RbPbAsO4 (P21/m) by DFT (r2SCAN) -> electron density-of-states effective mass 2.9 mₑ, conduction band effective density of states Nc at 300 K 1.2e+20 cm⁻³, energy difference between the first and second conduction bands 0.07 eV, hole effective mass 4.7 mₑ, hole DOS effective mass 10 mₑ, valence band effective density of states Nv at 300 K 7.9e+20 cm⁻³
NpI4 (C2/c) by r2SCAN+rVV10 -> electron density-of-states effective mass 11 mₑ, conduction band effective density of states Nc at 300 K 8.7e+20 cm⁻³, ΔE to next CB (same spin) 0.08 eV, hole effective mass 2.3 mₑ, hole DOS effective mass 3.6 mₑ, valence band effective density of states Nv at 300 K 1.7e+20 cm⁻³
monoclinic LiTlAgBr3 (P2_1/m) by r2SCAN+rVV10 -> electron density-of-states effective mass 0.76 mₑ, conduction band effective density of states Nc at 300 K 1.6e+19 cm⁻³, energy difference between the first and second conduction bands 1.01 eV, hole effective mass 1.7 mₑ, hole DOS effective mass 3.7 mₑ, valence band effective density of states Nv at 300 K 1.8e+20 cm⁻³
orthorhombic CsLiNpS3 (Cmcm) by r2SCAN+rVV10 -> electron density-of-states effective mass 8.1 mₑ, conduction band effective density of states Nc at 300 K 5.8e+20 cm⁻³, ΔE to next CB (same spin) 0.00 eV, hole effective mass 3.4 mₑ, hole DOS effective mass 4.6 mₑ, valence band effective density of states Nv at 300 K 2.5e+20 cm⁻³
orthorhombic Cs3VO2S2 (Imm2) by r2SCAN+rVV10 -> electron density-of-states effective mass 4.4 mₑ, conduction band effective density of states Nc at 300 K 2.3e+20 cm⁻³, energy difference between the first and second conduction bands 0.32 eV, hole effective mass 2.7 mₑ, hole DOS effective mass 4.0 mₑ, valence band effective density of states Nv at 300 K 2e+20 cm⁻³
monoclinic manganese carbonate (P2/c) by r2SCAN+U -> electron density-of-states effective mass 2.5 mₑ, conduction band effective density of states Nc at 300 K 1e+20 cm⁻³, ΔE to next CB (same spin) 0.00 eV, hole effective mass 12 mₑ, hole DOS effective mass 10 mₑ, valence band effective density of states Nv at 300 K 8.5e+20 cm⁻³
hexagonal Sr2CuZn2P3 (P6_3/mmc) by DFT (r2SCAN) -> electron density-of-states effective mass 1.2 mₑ, conduction band effective density of states Nc at 300 K 3.3e+19 cm⁻³, energy difference between the first and second conduction bands 0.07 eV, hole effective mass 0.38 mₑ, hole DOS effective mass 0.86 mₑ, valence band effective density of states Nv at 300 K 2e+19 cm⁻³
triclinic C6H9N5O4 (P-1) by r2SCAN+rVV10 -> electron density-of-states effective mass 6.4 mₑ, conduction band effective density of states Nc at 300 K 4e+20 cm⁻³, energy difference between the first and second conduction bands 0.18 eV, hole effective mass 4.2 mₑ, hole DOS effective mass 11 mₑ, valence band effective density of states Nv at 300 K 9.7e+20 cm⁻³
monoclinic Li2EuGeSe2S2 (C2) by DFT (r2SCAN) -> electron density-of-states effective mass 0.48 mₑ, conduction band effective density of states Nc at 300 K 8.3e+18 cm⁻³, ΔE to next CB (same spin) 0.73 eV, hole DOS effective mass 49 mₑ, valence band effective density of states Nv at 300 K 8.5e+21 cm⁻³, VB1–VB2 splitting in the spin channel of the VBM 0.00 eV
orthorhombic Eu(OH)At (Pnma) by DFT (r2SCAN) -> electron density-of-states effective mass 0.16 mₑ, conduction band effective density of states Nc at 300 K 1.6e+18 cm⁻³, ΔE to next CB (same spin) 0.72 eV, opposite-spin CB edge relative to the overall CB minimum 0.36 eV, hole DOS effective mass 37 mₑ, valence band effective density of states Nv at 300 K 5.6e+21 cm⁻³
monoclinic BaLu2F8 (C2/m) by DFT (r2SCAN) -> electron density-of-states effective mass 0.66 mₑ, conduction band effective density of states Nc at 300 K 1.3e+19 cm⁻³, energy difference between the first and second conduction bands 0.77 eV, hole effective mass 5.7 mₑ, hole DOS effective mass 5.6 mₑ, valence band effective density of states Nv at 300 K 3.3e+20 cm⁻³
trigonal Cs2Sn(NH2)6 (P-3) by r2SCAN+rVV10 -> electron density-of-states effective mass 0.37 mₑ, conduction band effective density of states Nc at 300 K 5.7e+18 cm⁻³, energy difference between the first and second conduction bands 1.71 eV, hole effective mass 3.1 mₑ, hole DOS effective mass 7.4 mₑ, valence band effective density of states Nv at 300 K 5.1e+20 cm⁻³
monoclinic BiCdSe2I (C2/m) by r2SCAN+rVV10 -> electron density-of-states effective mass 0.59 mₑ, conduction band effective density of states Nc at 300 K 1.1e+19 cm⁻³, energy difference between the first and second conduction bands 0.40 eV, hole effective mass 0.94 mₑ, hole DOS effective mass 1.1 mₑ, valence band effective density of states Nv at 300 K 3.1e+19 cm⁻³
triclinic Mn7(PO4)6 (P-1) by r2SCAN+U -> electron density-of-states effective mass 2.1 mₑ, conduction band effective density of states Nc at 300 K 7.4e+19 cm⁻³, ΔE to next CB (same spin) 0.16 eV, opposite-spin CB edge relative to the overall CB minimum 2.38 eV, hole effective mass 5.5 mₑ, hole DOS effective mass 6.0 mₑ
Cs3Mg2PuCl9 (P-3m1) by r2SCAN+rVV10 -> electron density-of-states effective mass 0.25 mₑ, conduction band effective density of states Nc at 300 K 3.2e+18 cm⁻³, ΔE to next CB (same spin) 0.20 eV, opposite-spin CB edge relative to the overall CB minimum 0.20 eV, hole DOS effective mass 14 mₑ, valence band effective density of states Nv at 300 K 1.3e+21 cm⁻³
trigonal Zn2SeS (P3m1) by DFT (r2SCAN) -> electron density-of-states effective mass 0.17 mₑ, conduction band effective density of states Nc at 300 K 1.8e+18 cm⁻³, energy difference between the first and second conduction bands 0.99 eV, hole effective mass 0.90 mₑ, hole DOS effective mass 1.6 mₑ, valence band effective density of states Nv at 300 K 4.9e+19 cm⁻³